Simulation summary

Formula & System & Theory & Remark & net reaction energy with reactants and products at infinite separation [eV] \\
\hline
a-HfO$_2$ with a surface OH coverage of 6.7 per nm² & reaction C5H7O2* + H2O → Hacac + OH* at a full inhibitor layer of acetylacetone (enol) (bound by Hacac + OH* → C5H7O2* + H2O; 3.3 per nm²), lateral cell area: 1.19 nm² & ωB97M-V//r2SCAN+rVV10 & r2SCAN+rVV10 missed its lab check on layers' densities and losses; one patch of a glass that a learned potential made & 0.79 \\